Crystal; System; Theory; Remark; Result
bare Ru(0001) surface; "reaction [C5H14NSi]* + HfCp2Me2 → Me* + [C5H14NSi]Hf(C5H5)2Me* (HfCp2Me2 = bis(cyclopentadienyl)dimethylhafnium) at a full inhibitor layer of (dimethylamino)trimethylsilane (bound by SiMe3(NMe2) → SiC5H14N* + ½ H2; 1.9 per nm²), less one molecule per cell,, 1.57 nm² cell"; r2SCAN+rVV10; not checked against measurements; reaction energy (from the separated reactants to the adsorbed products) -0.38 eV
Si0.5Ge0.5(100), with OH on each dimer's Si and H on its Ge, on alternate sides of the row; "reaction O-H* + MoCl5 → O-MoCl4* + HCl at a full inhibitor layer of (dimethylamino)trimethylsilane (bound by SiMe3(NMe2) + H* → SiC3H9* + C2H7N; 3.3 per nm²), less one molecule per cell,, 1.22 nm² cell"; optB88-vdW//r2SCAN+rVV10; "not checked against measurements; one random arrangement of the alloy"; "reaction energy (from the separated reactants to the adsorbed products) -1.13 eV; reaction energy (from the separated reactants to the separated products) -0.93 eV"
bare Cu(111) surface; "reaction C4H7O2* → C4H7O* + O* at a full inhibitor layer of butanoic acid (bound by nPrCOOH → C4H7O2* + ½ H2; 6.1 per nm²), 1.48 nm² cell"; rev-vdW-DF2//r2SCAN+rVV10; "r2SCAN+rVV10 missed its lab check on layers' densities and losses; the products may lie far above their lowest places"; reaction energy (to the adsorbed products) 1.84 eV
Cu2O(100) with 5.6×10¹⁴ cm⁻² bridging OH (copper native oxide model); "reaction [C5H7O2]* + HfCl4 → Cl* + [C5H7O2]HfCl3* at a full inhibitor layer of acetylacetone (enol) (bound by Hacac + OH* → C5H7O2* + H2O; 2.8 per nm²), less one molecule per cell,, 1.43 nm² cell"; HSE06-D3(BJ)//r2SCAN+rVV10; "not checked against measurements; in the adsorbed product the ligand only bridges to the surface"; reaction energy (from the separated reactants to the adsorbed products) -1.59 eV
bare NiSi(010), in the setting Pnma, whose b is the shortest axis; "reaction Hf(NMe2)4 → C8H23HfN4* + H* (by C-H scission; Hf(NMe2)4 = tetrakis(dimethylamido)hafnium) at a full inhibitor layer of aniline (bound by aniline → C6H6N* + H*; 2.7 per nm²), less one molecule per cell,, 1.13 nm² cell"; r2SCAN+rVV10; "not checked against measurements; the slab has a lower form"; reaction energy (from the separated reactants to the adsorbed products) -0.54 eV
hydroxylated monoclinic HfO2(-111), with 2.3 terminal OH and 2.3 bridging OH per nm²; reaction O-H* + RuCp2 → O-Ru(C5H5)* + CpH (RuCp2 = bis(cyclopentadienyl)ruthenium), 1.31 nm² cell; ωB97M-V//r2SCAN+rVV10; "not checked against measurements; the reference surface relaxed to a lower form"; "reaction energy (from the separated reactants to the adsorbed products) 0.81 eV; reaction energy (from the separated reactants to the separated products) 2.25 eV; reaction energy (from the separated reactants to the separated products, with the surface annealed) 0.84 eV; desorption energy of the gaseous product 1.45 eV"
bare Rh(111) surface; "reaction Ru(EtCp)2 → C14H17Ru* + H* (by C-H scission; Ru(EtCp)2 = bis(ethylcyclopentadienyl)ruthenium) at a full inhibitor layer of butanethiol (bound by BuSH → C4H9S* + ½ H2; 7.0 per nm²), less one molecule per cell,, 0.99 nm² cell"; optB88-vdW//r2SCAN+rVV10; "not checked against measurements; its electronic state is in doubt; r2SCAN+rVV10's magnetism here may be an artefact; the reference layer relaxed to a lower form"; reaction energy (from the separated reactants to the adsorbed products) 2.71 eV
native oxide of Co metal (wurtzite CoO(0001) model, 5.7 bridging OH groups per nm²); "reaction O-H* + Hf(NMe2)4 → O-Hf(NMe2)3* + HNMe2 (Hf(NMe2)4 = tetrakis(dimethylamido)hafnium) at a full inhibitor layer of bis(dimethylamino)dimethylsilane (bound by SiMe2(NMe2)2 + H* → SiC4H12N* + C2H7N; 2.8 per nm²), less one molecule per cell,, 1.40 nm² cell"; rev-vdW-DF2//r2SCAN+rVV10; "not checked against measurements; this method nearly closes the oxide's gap"; "reaction energy (from the separated reactants to the adsorbed products) -0.26 eV; reaction energy (from the separated reactants to the separated products) -0.10 eV"
bare TiN(100); "reaction Hf(OtBu)4 → C16H35HfO4* + H* (by C-H scission, with the H going to the surface's N; Hf(OtBu)4 = tetrakis(tert-butoxo)hafnium), 1.78 nm² cell"; rev-vdW-DF2//r2SCAN+rVV10; "not checked against measurements; the product is barely a minimum"; reaction energy (from the separated reactants to the adsorbed products) -1.60 eV
hydroxylated hexagonal La2O3(0001), with 10.0 OH per nm²; "reaction O-H* + HfCl4 → O-HfCl3* + HCl at a full inhibitor layer of butanethiol (bound by BuSH + OH* → C4H9S* + H2O; 5.8 per nm²), 1.20 nm² cell"; ωB97M-V//r2SCAN+rVV10; "not checked against measurements; other bonds change too; the slab has a lower form; the surface has many forms, and lower ones may exist"; reaction energy (from the separated reactants to the separated products) 0.87 eV
bare W(110) surface; "reaction Hf(NMe2)4 → C8H23HfN4* + H* (by C-H scission; Hf(NMe2)4 = tetrakis(dimethylamido)hafnium) at a full inhibitor layer of (3-aminopropyl)triethoxysilane (bound by APTES → SiC7H18NO2* + C2H5O*; 1.3 per nm²), less one molecule per cell,, 1.48 nm² cell"; r2SCAN+rVV10; not checked against measurements; reaction energy (from the separated reactants to the adsorbed products) -3.34 eV
hydroxylated m-ZrO2(-111) with 4.5 × 10¹⁴ bridging OH/cm²; reaction O-H* + Mo(cht)(CO)3 → O-Mo(CO)3(cht·H)* (Mo(cht)(CO)3 = tricarbonyl(cycloheptatriene)molybdenum), 1.33 nm² cell; ωB97M-V//r2SCAN+rVV10; not checked against measurements; reaction energy (from the separated reactants to the adsorbed products) -0.61 eV
amorphous WO3 with 4.1 OH/nm² (model of the native oxide on W); "reaction Ru(tmm)(CO)3 → Ru(tmm)(CO)2* + CO (Ru(tmm)(CO)3 = tricarbonyl(trimethylenemethane)ruthenium) at a full inhibitor layer of 3-hexyne (bound by hexyne + H* → C6H11*; 2.7 per nm²), 1.46 nm² cell"; r2SCAN+rVV10; "not checked against measurements; one patch of a glass that a learned potential made"; "reaction energy (from the separated reactants to the adsorbed products) 1.27 eV; reaction energy (from the separated reactants to the separated products) 1.38 eV"
a-Al2O3 with a surface OH coverage of 7.2 per nm²; "reaction C5H7O2* + H2O → Hacac + OH* at a full inhibitor layer of acetylacetone (enol) (bound by Hacac + OH* → C5H7O2* + H2O; 3.6 per nm²), 1.11 nm² cell"; r2SCAN+rVV10; "this method missed its lab check on layers' densities and losses; one patch of a glass that a learned potential made; the slab has a lower form"; reaction energy (from the separated reactants to the separated products) 0.29 eV
pristine C54-TiSi2(001); reaction HfCp(OMe)3 → Hf(OMe)3* + C5H5* (HfCp(OMe)3 = (cyclopentadienyl)trimethoxohafnium), 1.57 nm² cell; optB88-vdW//r2SCAN+rVV10; "not checked against measurements; other bonds change too; the slab has a lower form"; reaction energy (from the separated reactants to the adsorbed products) -3.19 eV
bare Pt(111); "reaction Ru(tmm)(CO)3 → Ru(tmm)(CO)2* + CO* (Ru(tmm)(CO)3 = tricarbonyl(trimethylenemethane)ruthenium) at a full inhibitor layer of 3-hexyne (bound by hexyne → C6H9* + ½ H2; 3.0 per nm²), 1.67 nm² cell"; optB88-vdW//r2SCAN+rVV10; "not checked against measurements; a surface atom is drawn up, over an unknown barrier; the inhibitors move aside, over an unknown barrier"; reaction energy (from the separated reactants to the adsorbed products) 1.12 eV